Calculated properties

When NaCuClI (P4/mmm) is calculated with PET-MAD-S 1.6 (machine-learned potential) (remark: without LO-TO splitting), the highest zone-center phonon frequency is 196 cm⁻¹. When BeZn₃Te₄ (P3m1) (+1.8% shear strain between [1-100] and [0001]) is calculated with GGA-PBEsol (remark: without LO-TO splitting), the highest zone-center phonon frequency is 461 cm⁻¹.